First-principles data

Formula  Space group  Theory  Mean atomic volume at 600 K by SCPH with an r²SCAN-corrected machine-learned force field [Å^3/atom]  Anharmonicity measure σ at 600 K from SCPH with an r2SCAN+rVV10-corrected potential
Lu2Te3  Fddd  self-consistent phonons (a learned potential corrected by r²SCAN+rVV10, on DFT's structure as the potential relaxed it when warm)  33.16  0.29